{"formula": "rhombohedral Sc₂In₂AlN₅", "sg": "R3m", "case": "at 4 GPa", "xc": "GGA-PBEsol", "remark": "without LO-TO splitting", "ω_max(Γ) [1/cm]": 671}